First-principles data

crystal, symmetry, case, method, remark, result
rhombohedral Cd5STe4, No. 160, -, PBEsol, -, heat of formation -0.4 eV per atom
orthorhombic BiCu3Se2O8Cl, No. 59, "neutral copper-site vacancy (site 1 of 2), 30-atom host supercell, chemical potentials taken from the elemental phases", SCAN, doubtful: it includes the strain energy of another functional's geometry, ΔE_f 3.2 eV